crystal; space group; case; functional; remark; result
gaseous Zn(SiMe3)2; -; name: bis(trimethylsilyl)zinc; G0W0@ωB97X-D3(BJ)//ωB97X-D3(BJ); not checked against measurements; "binding energy of occupied level 2 (counted from the highest, with levels of like energy grouped) 10.2 eV; binding energy of occupied level 3 (counted from the highest, with levels of like energy grouped) 10.6 eV; binding energy of occupied level 4 (counted from the highest, with levels of like energy grouped) 13.5 eV; binding energy of occupied level 5 (counted from the highest, with levels of like energy grouped) 14.2 eV; binding energy of occupied level 6 (counted from the highest, with levels of like energy grouped) 15.1 eV; binding energy of occupied level 7 (counted from the highest, with levels of like energy grouped) 15.2 eV"
amorphous In-Ga-Zn-O (In:Ga:Zn = 3:2:1); -; "In atom (bonded to 6 O; 2.71 Å from the defect) at interstitial H (charge +1; as a hydroxyl; nearest metals In at 2.6 Å, In at 2.7 Å, In at 2.7 Å, Ga at 2.8 Å and In at 3.0 Å)"; r2SCAN; "not checked against measurements; a learned potential made the glass; without the cell's charged background, about 0.2 eV higher per unit of positive charge; with the core hole its sign may differ"; "initial-state In 1s binding-energy shift (relative to its element's mean in the defect-free film) 0.10 eV; initial-state In 1s binding-energy shift (relative to the same atom without the defect) 0.19 eV"
Si3≡Si• dangling bond near the HfSiO4/Si(001) interface; -; 0.6 Å into the Si from interface 1, the upper (001) face of Si against HfSiO4, total charge 0, reaction: Si• + HF → Si-F + H; RPBE; "one path at one site in one model; not checked against measurements"; reaction energy from separated reactants to separated products 0.76 eV
ruthenium; P63/mmc, #194; Ti randomly substituted for Ru, 12.0 per 100 lattice sites; LDA on PBEsol geometries; -; density of states at the Fermi level 0.86 states/(eV atom)
step SiH3Cl* → SiH3* + Cl* on EtCp-precovered CoSi(100) (Co/Si termination, 1.9 EtCp nm⁻²); -; 1.56 nm² cell; r²SCAN+rVV10//rev-vdW-DF2; "the same calculation in rev-vdW-DF2 missed its lab check on clean surfaces' barriers; the slab's lower magnetic state isn't used; the clean surface's value is doubtful; the clean surface's cell may differ in width"; energy of the transition state less that on the clean surface, both relative to the gas -0.09 eV
coherent Si0.5Ge0.5/Si(001) heterostructure with Si0.5Ge0.5 strained to the substrate; -; "Si atom (bonded to 2 Si at 2.37 Å and 1 Ge at 2.56 Å; 2.0 Å from the defect's centre; 0.8 Å into the Si from the interface) at a Si vacancy (charge 0; 0.7 Å into the Si0.5Ge0.5 from the interface) in a stack"; HSE06 ΔSCF; "atoms' shifts narrowly missed their lab check; one small model of the interface; the frozen core made Si's shifts 12% too large in test molecules"; core-level Si 2p binding-energy shift (relative to the same atom without the defect) 0.18 eV
gaseous SbBr2(NH2); -; name: amidodibromoantimony; binary-encounter-Bethe (BEB) theory on G0W0 levels//ωB97X-D3(BJ); not checked against measurements; "electron-impact ionization rate coefficient (Maxwellian electrons, kT = 2 eV) 6e-16 m³/s; electron-impact ionization rate coefficient (Maxwellian electrons, kT = 3 eV) 4.7e-15 m³/s; electron-impact ionization rate coefficient (Maxwellian electrons, kT = 5 eV) 2.8e-14 m³/s; electron-impact ionization rate coefficient (Maxwellian electrons, kT = 10 eV) 1.3e-13 m³/s"
gallium antimonide; -; point defect Cr_Ga, in its lowest form at each charge; HSE06; not checked against measurements; "change in formation energy at a hydrostatic volume change of -1.5% (charge 0) 12 meV; change in formation energy at a hydrostatic volume change of +1.5% (charge 0) -13 meV; change in formation energy at -2% biaxial strain in the (001) plane in the most favourable orientation (charge 0) -123 meV; change in formation energy at -1% strain under uniaxial stress along [110] in the most favourable orientation (charge 0) -18 meV; change in formation energy at +1% strain under uniaxial stress along [110] in the most favourable orientation (charge 0) -56 meV"